Calculated properties

LAK on r²SCAN geometries gives an In atom (bonded to 5 O at 2.05 to 2.31 Å) in a-In–Ga–Zn–O with cation ratio In:Ga:Zn = 4:1:1 (quenched, defect-free, sample ID 2) (remark: such values missed their lab check, which had only other elements; a learned potential made the glass) a quadrupole coupling C_Q of ¹¹⁵In of -175 MHz.
HSE06 on r²SCAN geometries predicts that an In atom (bonded to 5 O at 2.00 to 2.28 Å) in amorphous InGaZnO4 (cooled at 3 K/ps) (defect-free, quenched sample 2) (remark: such values missed their lab check, which had only other elements; a learned potential made the glass) has a quadrupole coupling C_Q of ¹¹⁵In of -352 MHz.
LAK on r²SCAN geometries gives an In atom (bonded to 6 O; 3.22 Å from the defect) at interstitial H (charge -1; as a hydroxyl; nearest metals In at 2.5 Å, In at 2.5 Å, In at 2.8 Å, In at 3.0 Å and In at 3.1 Å) in amorphous ternary oxide containing indium and gallium in a mole ratio of 3 to 1 (remark: such values missed their lab check, which had only other elements; a learned potential made the glass; it may ionize in a larger cell; metals trap two of the electrons, and in HSE06 such forms are almost never as stable as charge +1; includes a lasting rearrangement of the glass) a quadrupole coupling C_Q of ¹¹⁵In of 269 MHz.
DFT-r2SCAN predicts that an In atom (bonded to 5 O and 1 H; to 5 O without the defect; 2.20 Å from the defect) at an O vacancy holding one H (charge -1; as H on metal; the missing O was bonded to 1 In, 2 Ga and 1 Zn; nearest metals Ga at 1.3 Å, In at 1.7 Å, Zn at 2.7 Å, Ga at 3.1 Å and Zn at 3.3 Å) in a-In–Ga–Zn–O with cation ratio In:Ga:Zn = 2:1:3 (remark: such values missed their lab check, which had only other elements; a learned potential made the glass; metals trap two of the electrons, and in HSE06 such forms are almost never as stable as charge +1) has a quadrupole coupling C_Q of ¹¹⁵In of 166 MHz and a field-gradient asymmetry η of 0.12.